Calculated properties

| compound | symmetry | theory | remark | net magnetic moment μ [Bohr magnetons per atom] |
|---|---|---|---|---|
| Bi2 O11 Te4 | P2$_1$/c | HSE06 hybrid DFT | - | 0.00 |
| Sn1 Y1 Zn1 | P6$_3$/mmc | rev-vdW-DF2 | - | 0.00 |
| Ge1 Mn2 O4 | Fd$\bar{3}$m | r²SCAN+U | - | 0.00 |
| Ni1 S3 Y4 | R$\bar{3}$m | r2SCAN meta-GGA | the magnetic order is undecided | 0.05 |
| Ag2 O2 Pd1 | Immm | r2SCAN meta-GGA | - | 0.00 |
| F3 Sn1 | Fm$\bar{3}$m | HSE06 hybrid DFT | - | 0.00 |
| O5 Sn2 W1 | P2$_1$/c | r²SCAN+rVV10 | - | 0.00 |
| Al1 Ge1 Mn6 | C2/m | r2SCAN meta-GGA | - | 0.00 |
| F1 Mo1 O4 Sm1 | P2$_1$/c | HSE06 hybrid DFT | 4f moments left out | 0.00 |
| ordered Hg$_{0.8}$Zn$_{0.2}$Se | R3m | HSE06+D3 | - | 0.00 |
| F2 Fe1 O4 P1 Sr1 | P2$_1$/c | r²SCAN+U | - | 0.00 |
| S1 Sb2 Se2 | R$\bar{3}$m | rev-vdW-DF2 | - | 0.00 |